Simulation summary

According to rev-vdW-DF2, the H-transfer step from adsorbed CNH2 to the Ru(10-11) surface, CNH2* → CNH* + H* (remark: this method missed its lab check) has a forward barrier Ea,fwd, referenced to the adsorbed reactant of 1.21 eV.
At the RPBE//rev-vdW-DF2 level, Al(CH3)2Cl2(a) → Al(CH3)2Cl(a) + Cl(a) on CoAl(110)-Al/Co (remark: a bond is so stretched that an adsorbate may be little more than its pieces; a pose with a barely broken bond is lower) shows a forward barrier Ea,fwd, referenced to the adsorbed reactant of 0.20 eV.
At the rev-vdW-DF2 level, the reaction Al(CH2CHCH2)(C2H5)2* → Al(C2H5)2* + CH2CHCH2* on Al/Ni-terminated NiAl(110) (remark: this method missed its lab check) shows a forward barrier Ea,fwd, referenced to the adsorbed reactant of 0.15 eV and a transition-state level on the energy profile, with the gas-phase reactant as zero of -1.33 eV.
At the r2SCAN+rVV10//rev-vdW-DF2 level, splitting of chemisorbed AlH2Cl into adsorbed AlHCl and a hydrogen adatom on Al-terminated RuAl(100) (remark: the same calculation in rev-vdW-DF2 missed its lab check) shows a forward barrier Ea,fwd, referenced to the adsorbed reactant of 1.28 eV and a transition-state level on the energy profile, with the gas-phase reactant as zero of -1.42 eV.
At the RPBE//rev-vdW-DF2 level, the reaction Mo(N(CH3)2)2(NH2)* → Mo(N(CH3)2)2(NH)* + H* on Mo/N-terminated β-Mo2N(001) shows a forward barrier Ea,fwd, referenced to the adsorbed reactant of 1.65 eV.
According to optB88-vdW//rev-vdW-DF2, the reaction acac* → CH3C(CH)O* + CH3CO* on Ir(111) (acac: acetylacetonate) (remark: the same calculation in rev-vdW-DF2 missed its lab check) has a forward barrier Ea,fwd, referenced to the adsorbed reactant of 0.37 eV.
According to r2SCAN+rVV10//rev-vdW-DF2, splitting of chemisorbed SiCl2I into adsorbed SiClI and a chlorine adatom on Si-terminated CoSi2(111) (remark: the same calculation in rev-vdW-DF2 missed its lab check) has a forward barrier Ea,fwd, referenced to the adsorbed reactant of 0.27 eV.
According to RPBE//rev-vdW-DF2, the reaction CH3I* → CH3* + I* on Al-terminated Al3Ta(110) has a forward barrier Ea,fwd, referenced to the adsorbed reactant of 0.66 eV and a transition-state level on the energy profile, with the gas-phase reactant as zero of 0.62 eV.
According to r2SCAN+rVV10//rev-vdW-DF2, Al(C2H5)2Cl* dissociation into Al(C2H5)Cl* and C2H5* on the Al/Sc-terminated Al3Sc(111) surface (remark: the same calculation in rev-vdW-DF2 missed its lab check) has a forward barrier Ea,fwd, referenced to the adsorbed reactant of 0.47 eV and a transition-state level on the energy profile, with the gas-phase reactant as zero of -1.27 eV.
According to rev-vdW-DF2, the reaction CH2C(C)CH2* → CH2CC* + CH2* on Al-terminated θ-CuAl2(001) (remark: this method missed its lab check; the surface itself rearranges) has a forward barrier Ea,fwd, referenced to the adsorbed reactant of 1.64 eV.
At the RPBE//rev-vdW-DF2 level, the reaction SiCl2F* → SiCl2* + F* on Si-terminated Mo3Si(110) shows a forward barrier Ea,fwd, referenced to the adsorbed reactant of 0.59 eV.
At the rev-vdW-DF2 level, the fragmentation of Cu(111)-bound BN(C(CH3)(NCH3))(CH3) into adsorbed atomic boron and adsorbed N,N'-dimethylacetamidinate (Me-amd) (Me-amd: N,N'-dimethylacetamidinate) (remark: this method missed its lab check) shows a forward barrier Ea,fwd, referenced to the adsorbed reactant of 2.12 eV.
According to RPBE//rev-vdW-DF2, the reaction TaH3(Cp)* → TaH2(Cp)* + H* on Si-terminated TaSi2(10-12) (remark: the surface itself rearranges) has a forward barrier Ea,fwd, referenced to the adsorbed reactant of 0.22 eV.
At the RPBE//rev-vdW-DF2 level, the decomposition of adsorbed MoO2I2 to adsorbed MoOI2 and adsorbed O on the silicon-terminated (10-11) face of hexagonal MoSi2 (remark: it probably has a faster way to split) shows a forward barrier Ea,fwd, referenced to the adsorbed reactant of 0.59 eV and a transition-state level on the energy profile, with the gas-phase reactant as zero of -1.10 eV.
According to r2SCAN+rVV10//rev-vdW-DF2, the elementary step SiCl2SiCl3* → SiCl3* + SiCl2* over silicon-terminated ZrSi2(021) indexed with c < a < b (remark: the same calculation in rev-vdW-DF2 missed its lab check) has a forward barrier Ea,fwd, referenced to the adsorbed reactant of 0.96 eV.
At the RPBE//rev-vdW-DF2 level, dissociation of adsorbed WBr5 into WBr4* and Br* on Si-terminated t-WSi2(112) (tetragonal) (remark: the barrier may be too low, as DFT didn't follow the whole path; the top lies below the separated reactants or products) shows a forward barrier Ea,fwd, referenced to the adsorbed reactant of -0.02 eV and a transition-state level on the energy profile, with the gas-phase reactant as zero of -1.77 eV.
According to RPBE//rev-vdW-DF2, splitting of chemisorbed CHC into adsorbed C2 and a hydrogen adatom on Si-terminated NiSi2(111) has a forward barrier Ea,fwd, referenced to the adsorbed reactant of 1.37 eV.
At the r2SCAN+rVV10//rev-vdW-DF2 level, dissociation of adsorbed SiH2SiH2 into 2 adsorbed SiH2 on the Si-terminated Mo5Si3(110) surface (remark: the same calculation in rev-vdW-DF2 missed its lab check; the saddle has no imaginary mode on a rigid slab) shows a forward barrier Ea,fwd, referenced to the adsorbed reactant of 0.22 eV.
At the rev-vdW-DF2 level, TaNBr* dissociation into TaBr* and N* on the N-terminated ε-TaN(10-11) surface (remark: this method missed its lab check; the saddle has no imaginary mode on a rigid slab) shows a forward barrier Ea,fwd, referenced to the adsorbed reactant of 1.39 eV.
According to rev-vdW-DF2, Mo(CH2CHCH2)(CO)2* → Mo(CO)2* + CH2CHCH2* on Mo(321) (remark: this method missed its lab check; the barrier may be far too high, as the path may not begin at the reactant's lowest pose; DFT didn't follow the whole path) has a forward barrier Ea,fwd, referenced to the adsorbed reactant of 0.90 eV.
At the optB88-vdW//rev-vdW-DF2 level, bond scission in SiClI3* yielding SiClI2* + I* on Si-terminated TiSi(210) (axes chosen so that b < c < a) (remark: the same calculation in rev-vdW-DF2 missed its lab check; an adsorbate has partly split; it probably has a faster way to split) shows a forward barrier Ea,fwd, referenced to the adsorbed reactant of 0.19 eV.
At the rev-vdW-DF2 level, the reaction (EtCp)* → cyclo[C(CHCH3)CHCHCHCH]* + H* on Si-terminated IrSi(011) (axes b < a < c) (remark: this method missed its lab check) shows a forward barrier Ea,fwd, referenced to the adsorbed reactant of 0.35 eV.
At the optB88-vdW//rev-vdW-DF2 level, the reaction cyclo[CH2CH2CHCHCH2CHCHCH]* → cyclo[CCH2CH2CHCHCHCH2CH]* + H* on Al/Ir-terminated IrAl(110) (remark: the same calculation in rev-vdW-DF2 missed its lab check) shows a forward barrier Ea,fwd, referenced to the adsorbed reactant of 0.59 eV.
At the RPBE//rev-vdW-DF2 level, SiH3F_ads → SiH3_ads + F_ads on silicon-terminated TiSi2(111) with the C54 structure (remark: the saddle has no imaginary mode on a rigid slab) shows a forward barrier Ea,fwd, referenced to the adsorbed reactant of 0.54 eV and a transition-state level on the energy profile, with the gas-phase reactant as zero of 0.63 eV.